Simulation summary

Crystal & Space group & Case & Theory & Remark & Result \\
\hline
amorphous InGaZnO_x (In/Ga/Zn molar ratio 2/1/2) & - & In atom (with a share of the trapped electrons; neighbours O at 2.28, 2.29, 2.34 and 2.42 Å; H at 2.30 Å; nearest metal Zn at 2.81 Å; 1.68 Å from the defect) at an O vacancy with one H 2.1 Å away (charge -1; as H on metal; the missing O was bonded to 3 In and 1 Zn; the metals nearest to the vacant site are Zn at 1.7 Å, In at 1.7 Å, In at 2.1 Å, In at 2.6 Å and Zn at 3.6 Å) & DFT-r2SCAN & such values missed their lab check, which had only other elements; a learned potential made the glass; it may ionize in a larger cell; metals trap two of the electrons, and in HSE06 such forms are almost never as stable as charge +1 & ¹¹⁵In NMR quadrupolar coupling parameter C_Q -232 MHz; quadrupolar asymmetry parameter η$_{Q}$ 0.36 \\
decomposition of adsorbed SiCl$_{2}$F$_{2}$ to adsorbed SiCl$_{2}$F and adsorbed F on silicon-terminated HfSi(210) (indexed with b < c < a) & - & - & RPBE//rev-vdW-DF2 & DFT didn't follow the whole path & apparent activation barrier, referenced to the gas-phase reactant 0.60 eV \\
vapor-phase ligand metathesis of MoH(O)$_{2}$Br with AlH$_{3}$ giving MoH$_{2}$(O)$_{2}$ and AlH$_{2}$Br & - & - & PBE0-D3(BJ)//ωB97X-D3(BJ) & not checked against measurements & H(TS) − ΣH(isolated starting reactants) at 298 K for step 2 of 2 on the singlet path -130.9 kJ mol⁻¹ \\
a shorted capacitor of polar (Pca21) ZrO2 (001) between Ti-ended TiN(111) electrodes & - & 8 cation planes thick, rock-salt TiN strained to fit the film, abrupt single-domain model, polarization counted from cubic fluorite, with 1/2 O added for each outermost cation at its top interface, at the top electrode & r2SCAN+rVV10 & this method missed its lab check; a band edge is near the Fermi level in r2SCAN+rVV10, so carriers may spill into the film; includes any change in the interface's bonding & λ$_{eff}$ 0.018 Å \\
3C-silicon carbide & F-43m & missing carbon atom (v$_\text{C}$), μ$_{tot}$(q = +2) = 0 μB, μ$_{tot}$(q = +1) = 1 μB & DD-r2SCAN & - & E(2+/+) - E$_{VBM}$ 1.85 eV; E$_{CBM}$ - E(2+/+) 0.75 eV \\
ordered Hf$_{0.5}$Zr$_{0.5}$O$_{2}$ & Pc & defect pair of hafnium-site silicon and hafnium-site silicon (Si$_\text{Hf}$–Si$_\text{Hf}$), polar orthorhombic phase, Hf and Zr in alternate (001) planes, charge +1, spin 1/2, about C1 symmetry, nucleus: Si with 5 O at 1.68 to 1.81 Å, part of the defect, 1.81 Å from the atom with the most spin & DFT-HSE06 & a lower, rearranged state exists; the isotropic part lacks core polarization & isotropic hyperfine constant a(²⁹Si) 32.4 MHz; b(²⁹Si) (A∥ = a + 2b) -0.47 MHz \\
N vacancy close to the interface between SiO$_{2}$ and the underlying Si$_{3}$N$_{4}$ & - & a-Si$_{3}$N$_{4}$ side of interface 1, d = 0.7 Å & TASK & one site in one model; a metastable level in HSE06; the defect moves or rebonds away from this site; the same calculation in HSE06 missed its lab check & ε(+1/0) − E$_{VBM}$, a-Si$_{3}$N$_{4}$ 2.62 eV \\
β-silicon nitride & - & defect pair of silicon-site carbon and silicon-site germanium (C$_\text{Si}$–Ge$_\text{Si}$), charge +1, spin 1/2, about C1 symmetry, nucleus: Si with 4 N at 1.72 to 1.73 Å, 1.72 Å from the atom with the most spin & DFT-HSE06 & the isotropic part lacks core polarization & weakest principal silicon-29 hyperfine coupling 29.0 MHz; intermediate-magnitude principal value of the ²⁹Si hyperfine tensor 30.3 MHz; largest-magnitude principal value of the ²⁹Si hyperfine tensor 31.8 MHz \\
ScF$_{3}$ (100) facet at its site of sixfold coordination & - & ligand transfer F* + HCl → Cl* + HF, which hands Cl to a top Sc atom (originally bonded to 6 F), 1.62 nm² surface cell & rev-vdW-DF2//r2SCAN+rVV10 & not checked against measurements & energy of the most strongly bound state found relative to the separated reactants -0.99 eV; ΔE from the most strongly bound state found to the isolated products 1.21 eV \\
amorphous ternary oxide containing indium and zinc in a mole ratio of 1 to 2 & - & Zn atom (bonded to 4 O; 3.83 Å from the defect) at interstitial H (charge -1; as a hydroxyl; nearest metals Zn at 2.4 Å, Zn at 2.5 Å, Zn at 2.5 Å, Zn at 2.5 Å and In at 3.1 Å) & DFT-r2SCAN & such values missed their lab check; a learned potential made the glass; it may ionize in a larger cell; metals trap two of the electrons, and in HSE06 such forms are almost never as stable as charge +1; includes a lasting rearrangement of the glass; the sign means little, as η is near 1 & ⁶⁷Zn quadrupole coupling constant (C_Q) 41.7 MHz; quadrupolar asymmetry parameter η$_{Q}$ 0.95 \\
Pb-substituted perovskite BaTiO$_{3}$ (2 Pb on Ba sites per 8 formula units) & - & Cm (No. 8), single SQS cell at zero stress, a ≤ b ≤ c in the pseudocubic setting & DFT (LDA) & the same calculation in PBEsol on the r2SCAN+rVV10 structure missed its lab check & optical dielectric constant along the a axis 6.71; optical dielectric constant along the b axis 6.71; ε$_{∞}$ (E ∥ c) 6.36 \\
dinickel silicide & Pnma & beryllium diffusion via vacancies, substitutional on the Ni site, paired with a Ni vacancy, b < a < c setting & DFT-r2SCAN & - & beryllium Bader net charge in the minimum-energy state 1.57 e; m_Be, lowest-energy state 0 μB; ΔV$_{rel}$ (ground state) -5.7 Å3; d$_{min}$(Be-Ni) in the lowest-energy configuration 2.28 Å; d$_{min}$(Be-Si) in the lowest-energy configuration 2.42 Å \\